DFT results

At the r2SCAN+rVV10 level, YTe₂ [P4/nmm] shows an elastic constant C11 of 97.4 GPa, an elastic constant C12 of 66.0 GPa, an elastic constant C13 of 32.6 GPa, an elastic constant C33 of 125 GPa, an elastic constant C44 of 29.0 GPa and an elastic constant C66 of 26.9 GPa.
At the r2SCAN+rVV10 level, Ca₅SrSe₆ [C2/m] shows an elastic constant C11 of 97.7 GPa, an elastic constant C12 of 26.1 GPa, an elastic constant C13 of 33.6 GPa, an elastic constant C22 of 97.6 GPa, an elastic constant C23 of 33.6 GPa and an elastic constant C33 of 90.1 GPa.
According to r²SCAN, HfAl₂Ba₃O₈ [P-3m1] has an elastic constant C11 of 222 GPa, an elastic constant C12 of 65.2 GPa, an elastic constant C13 of 50.6 GPa, an elastic constant C33 of 231 GPa, an elastic constant C44 of 42.5 GPa and an elastic constant C14 of -12.9 GPa.
According to r²SCAN, Ru₂NbTa₃ [Cmmm] has an elastic constant C44 of 92.3 GPa, an elastic constant C55 of 94.2 GPa and an elastic constant C66 of 150 GPa.
According to r²SCAN, Cs2Rb2IrO4 [C2/m] has an elastic constant C46 of 1.1 GPa.
According to r²SCAN, Au₂Cu₂Mn [C2/m] has an elastic constant C46 of 1.0 GPa.
At the r²SCAN level, Hf3Zr3VBi2 [P-62m] shows an elastic constant C11 of 161 GPa, an elastic constant C12 of 92.1 GPa, an elastic constant C13 of 76.0 GPa, an elastic constant C33 of 131 GPa and an elastic constant C44 of 74.4 GPa.
At the r²SCAN level, Ca8Pd2In [C2/m] (remark: elastically unstable) shows an elastic constant C11 of 53.3 GPa, an elastic constant C12 of 17.8 GPa, an elastic constant C13 of 20.0 GPa, an elastic constant C22 of 62.7 GPa, an elastic constant C23 of 14.8 GPa and an elastic constant C33 of 45.9 GPa.
At the r2SCAN+rVV10 level, Ba₂GeAs₂ [P2₁/c] shows an elastic constant C11 of 73.8 GPa, an elastic constant C12 of 25.1 GPa, an elastic constant C13 of 15.2 GPa, an elastic constant C22 of 68.5 GPa, an elastic constant C23 of 19.9 GPa and an elastic constant C33 of 90.0 GPa.
At the r²SCAN level, InLaBaO₄ [P2₁/c] shows an elastic constant C44 of 41.8 GPa, an elastic constant C55 of 54.7 GPa, an elastic constant C66 of 32.2 GPa, an elastic constant C15 of -3.7 GPa, an elastic constant C25 of 2.6 GPa and an elastic constant C35 of 10.7 GPa.
According to r²SCAN, ZnCu₃La₂Ge₄ [P-4m2] has an elastic constant C11 of 159 GPa, an elastic constant C12 of 55.5 GPa, an elastic constant C13 of 75.1 GPa, an elastic constant C33 of 144 GPa, an elastic constant C44 of 61.3 GPa and an elastic constant C66 of 50.6 GPa.
According to r²SCAN, IrRhTi₂ [P4/mmm] has an elastic constant C11 of 310 GPa, an elastic constant C12 of 190 GPa, an elastic constant C13 of 177 GPa, an elastic constant C33 of 323 GPa, an elastic constant C44 of 69.5 GPa and an elastic constant C66 of 106 GPa.
At the r2SCAN+rVV10 level, C₄H₆O₇Sr [P2₁] shows an elastic constant C11 of 67.5 GPa, an elastic constant C12 of 14.7 GPa, an elastic constant C13 of 19.5 GPa, an elastic constant C22 of 63.7 GPa, an elastic constant C23 of 1.2 GPa and an elastic constant C33 of 57.2 GPa.
At the r²SCAN level, Ti2NbZn [I4/mmm] shows an elastic constant C11 of 169 GPa, an elastic constant C12 of 130 GPa, an elastic constant C13 of 88.0 GPa, an elastic constant C33 of 179 GPa, an elastic constant C44 of 59.2 GPa and an elastic constant C66 of 109 GPa.
At the r²SCAN level, Al₈Ag₄Ca [I4/mmm] shows an elastic constant C11 of 156 GPa, an elastic constant C12 of 58.2 GPa, an elastic constant C13 of 54.1 GPa, an elastic constant C33 of 164 GPa, an elastic constant C44 of 48.9 GPa and an elastic constant C66 of 54.0 GPa.
At the r²SCAN level, PdGeSbO6 [C2/c] shows an elastic constant C11 of 342 GPa, an elastic constant C12 of 170 GPa, an elastic constant C13 of 110 GPa, an elastic constant C22 of 329 GPa, an elastic constant C23 of 103 GPa and an elastic constant C33 of 215 GPa.
According to r²SCAN, Nb₃Sc₂Si₄ [Pnma] has an elastic constant C44 of 117 GPa, an elastic constant C55 of 97.8 GPa and an elastic constant C66 of 89.3 GPa.
According to r2SCAN+rVV10, C₇H₁₄Br₂O₃ [Pmn2₁] has an elastic constant C44 of 3.5 GPa, an elastic constant C55 of 6.8 GPa and an elastic constant C66 of 2.2 GPa.
According to r²SCAN, ScZr12Zn3 [P4/mmm] has an elastic constant C11 of 134 GPa, an elastic constant C12 of 73.4 GPa, an elastic constant C13 of 70.0 GPa, an elastic constant C33 of 134 GPa, an elastic constant C44 of 54.6 GPa and an elastic constant C66 of 57.8 GPa.
According to r²SCAN, ZrPt9Ga2 [P4/mmm] has an elastic constant C11 of 320 GPa, an elastic constant C12 of 194 GPa, an elastic constant C13 of 195 GPa, an elastic constant C33 of 321 GPa, an elastic constant C44 of 94.1 GPa and an elastic constant C66 of 96.1 GPa.
According to r²SCAN, PdAu [Pmma] has an elastic constant C44 of 56.6 GPa, an elastic constant C55 of 21.8 GPa and an elastic constant C66 of 39.4 GPa.
At the r2SCAN+U level, NiSnO3 [R-3] shows an elastic constant C11 of 322 GPa, an elastic constant C12 of 157 GPa, an elastic constant C13 of 114 GPa, an elastic constant C33 of 256 GPa, an elastic constant C44 of 80.7 GPa and an elastic constant C14 of 3.5 GPa.
According to r²SCAN, YPdAu2 [Pmmn] has an elastic constant C11 of 184 GPa, an elastic constant C12 of 85.5 GPa, an elastic constant C13 of 89.2 GPa, an elastic constant C22 of 225 GPa, an elastic constant C23 of 92.2 GPa and an elastic constant C33 of 195 GPa.
At the r²SCAN level, GaSO₄F [P-1] shows an elastic constant C44 of 51.2 GPa, an elastic constant C55 of 60.6 GPa, an elastic constant C66 of 21.1 GPa, an elastic constant C14 of -3.4 GPa, an elastic constant C15 of -13.7 GPa and an elastic constant C16 of -27.5 GPa.
At the r²SCAN level, AuPd₅ [C2/m] shows an elastic constant C44 of 40.6 GPa, an elastic constant C55 of 41.3 GPa, an elastic constant C66 of 56.6 GPa, an elastic constant C15 of 18.6 GPa, an elastic constant C25 of -19.2 GPa and an elastic constant C35 of 0.4 GPa.
At the r²SCAN level, NiSi [C2/m] shows an elastic constant C46 of 14.5 GPa.
At the r²SCAN level, HfTa3Si2 [Fmm2] shows an elastic constant C11 of 351 GPa, an elastic constant C12 of 132 GPa, an elastic constant C13 of 122 GPa, an elastic constant C22 of 381 GPa, an elastic constant C23 of 113 GPa and an elastic constant C33 of 389 GPa.
At the r²SCAN level, GaZn₂MgSr [Imm2] shows an elastic constant C44 of 34.3 GPa, an elastic constant C55 of 34.0 GPa and an elastic constant C66 of 27.6 GPa.
At the r²SCAN level, Ba8GaGe2 [C2/m] shows an elastic constant C44 of 11.7 GPa, an elastic constant C55 of 8.3 GPa, an elastic constant C66 of 14.0 GPa, an elastic constant C15 of -2.1 GPa, an elastic constant C25 of -2.3 GPa and an elastic constant C35 of -0.3 GPa.
At the r2SCAN+U level, CoSO4·H2O [C2/c] shows an elastic constant C11 of 147 GPa, an elastic constant C12 of 68.2 GPa, an elastic constant C13 of 39.4 GPa, an elastic constant C22 of 86.0 GPa, an elastic constant C23 of 31.2 GPa and an elastic constant C33 of 82.7 GPa.
At the r2SCAN+U level, VZr₁₅O₃₂ [P1] shows an elastic constant C45 of -2.6 GPa, an elastic constant C46 of 6.0 GPa and an elastic constant C56 of -4.8 GPa.
At the r²SCAN level, Ca₃Na₂Si₆O₁₆ [P-1] shows an elastic constant C11 of 175 GPa, an elastic constant C12 of 43.7 GPa, an elastic constant C13 of 33.8 GPa, an elastic constant C22 of 146 GPa, an elastic constant C23 of 44.7 GPa and an elastic constant C33 of 108 GPa.